Cu substituting for Zn in ZnV2O4 (space group I41/amd) (1 in 4) was studied in SOGGA (remark: not the ground state; doubtful: it includes the strain energy of another functional's geometry), where its substitutional energy equals 0.98 eV.
Hafnium on the calcium site (next to 3 Ba, 1 Ca and 4 Sr) in Ba2Sr2Ca3 (space group #166) (substituted fraction x = 1/12) was studied in optB88-vdW, where its substitutional energy equals 2.22 eV.
Within r²SCAN, the (110) surface plane of FeCoGaSi (space group #216) (5.9 Å thick film) is found to have a calculated band-gap energy of 0.00 eV.
Within HSE, the (100) surface plane of LaSnSe (space group #139) (6.3 Å thick film) is found to have a calculated band-gap energy of 0.00 eV.
Within r²SCAN, the (101) surface plane of cassiterite (tin dioxide) (5.3 Å thick film) is found to have an E_vac − E_CBM of 6.14 eV. As measured, SnO2 (P42/mnm) has an electron affinity of 4.8 eV.
Within HSE, Co2Pd5AuNi6 (space group C2) (remark: doubtful: it includes the strain energy of another functional's geometry) is found to have a formation energy from the elements of -0.18 eV/atom.
The (010) surface of Co4Ni (space group Immm) (5.2 Å film) was studied in r²SCAN, where its net spin moment equals 1.68 μB per atom.
In2S2Se (space group #109) was studied in HSE, where its calculated width of the largest electronic gap close to E_F equals 2.709 eV and its calculated E_gap (HOMO-LUMO) equals 2.709 eV.
Within optB88-vdW, a neutral interstitial carbon atom in La9In3N2 (space group #164) (28 atoms per supercell) is found to have an electronic DOS in a window of about ±0.4 eV centered on the Fermi energy of 0.692 states/eV per atom.
Rhodium on the zirconium site in zirconium trisulfide (space group #11) (substituted fraction x = 1/8) was studied in r2SCAN+rVV10, where its total magnetization of the cell equals 1 μ_B and its highest spin magnetic moment among all atomic sites equals 0.190 μ_B.
Neutral ruthenium on the silicon site in RuCo3Si8 (space group #69) (24 atoms per supercell) was studied in r²SCAN, where its electronic DOS in a window of about ±0.4 eV centered on the Fermi energy equals 0.400 states/eV per atom.
Within HISS, neutral sulfur on the platinum site (next to 1 S and 5 Se) in a sheet of ordered PtS0.5Se1.5 (24 atoms per supercell) (remark: doubtful) is found to have a VBM depth below vacuum of 5.97 eV.
Within GGA-PBEsol, the (110) surface of YSc2Ir3 (space group P4/mmm) (4.6 Å film) (remark: doubtful) is found to have an electronic DOS in a window of about ±0.2 eV centered on the Fermi energy of 0.376 states/eV per atom.
Ag3AuAl4S2Te6 (space group #1) was studied in PET-OMAD-S+D3(BJ) (machine-learned potential), where its isotropic shear modulus μ (Hill approximation) equals 17.79 GPa, its Young's modulus (Voigt–Reuss–Hill average) equals 47.54 GPa, its highest Γ-point phonon frequency of the simulation cell equals 420.0 cm-1, its isotropic Poisson ratio (VRH) equals 0.336, its polycrystalline longitudinal sound velocity equals 3.502 km s⁻¹ and its S-wave velocity of the polycrystalline material equals 1.740 km s⁻¹.
A sheet of HfZrNbS6 (space group P312) (1 layer) was studied in optB86b-vdW, where its electronic DOS in a window of about ±0.2 eV centered on the Fermi energy equals 0.521 states/eV per atom.
Sr2LaYO8 (space group #8) was studied in HSE, where its mixing energy relative to SrLaO4 and SrYO4 in the C2/m structure equals 5.031 meV atom⁻¹.
Within r²SCAN, Y2RuNi3P4 (space group #115) is found to have an electronic DOS in a window of about ±0.4 eV centered on the Fermi energy of 0.425 states/eV per atom.
Within r2SCAN+SOC, silicon on the vanadium site in A15 V3Pd (substituted fraction x = 1/24) is found to have an electronic DOS in a window of about ±0.4 eV centered on the Fermi energy of 1.152 states/eV per atom.
A neutral interstitial nitrogen atom in Mg15Bi (space group #187) (32 atoms per supercell) was studied in r²SCAN, where its electronic DOS in a window of about ±0.4 eV centered on the Fermi energy equals 0.391 states/eV per atom.
Within GGA-PBEsol, a neutral hafnium vacancy (site 2 of 2) in ordered Hf0.75Zr0.25Ru (space group #47) (relative to the pure elements, supercell of 32 atoms) is found to have an E_form of 4.14 eV.
A neutral Ar interstitial in MgZnGa (space group C2/m) (24-atom cell) was studied in r²SCAN, where its electronic DOS in a window of about ±0.4 eV centered on the Fermi energy equals 0.290 states/eV per atom.
CuGa3Al2O8 (space group #44) was studied in r²SCAN, where its calculated width of the largest electronic gap close to E_F equals 0.480 eV and its calculated E_gap (HOMO-LUMO) equals 0.105 eV.
La3Al4Ge2 (space group #12) was studied in PET-OMat-S (machine-learned potential), where its formation energy from the elements equals -0.64 eV/atom.
Within r²SCAN, Ti2PdNiSi4 (space group #6) is found to have an electronic DOS in a window of about ±0.4 eV centered on the Fermi energy of 0.398 states/eV per atom.
Within GGA-PBEsol, NbV5CoRh (space group #25) is found to have a formation energy from the elements of -0.22 eV/atom.
Within rVV10, a sheet of Na2ZrCl6 (space group R-3) (2 layers) is found to have an energy of cleavage of 0.21 J/m2.
Cu substituting for Ir in Ti6IrPd (space group Pm-3) (1 in 4) was studied in r2SCAN+rVV10, where its substitutional energy equals 2.02 eV.
The (100) surface plane of Hf2PtSi2 (space group #127) (6.3 Å thick film) was studied in HSE03+SOC (remark: doubtful: this k-mesh is coarse for a metal), where its VBM depth below vacuum equals 4.01 eV.
Within r2SCAN+rVV10, Ta2Mn3Ge (space group #166) is found to have an electronic DOS in a window of about ±0.4 eV centered on the Fermi energy of 0.730 states/eV per atom, a spin polarization near the Fermi level of 9.44 % and a highest spin magnetic moment among all atomic sites of 1.957 μ_B.
Within r²SCAN, V substituting for Ru in RuB (space group P-6m2) (1 in 18) is found to have an electronic DOS in a window of about ±0.4 eV centered on the Fermi energy of 0.343 states/eV per atom.
The (010) surface plane of Ge5Si (space group #11) (8.0 Å slab, dangling bonds saturated with H) was studied in LDA, where its E_vac − E_CBM equals 3.57 eV.
Neutral iridium on the yttrium site in CaBe2Ge2-type YIr2Si2 (30 atoms per supercell) was studied in r²SCAN, where its electronic DOS in a window of about ±0.4 eV centered on the Fermi energy equals 0.427 states/eV per atom.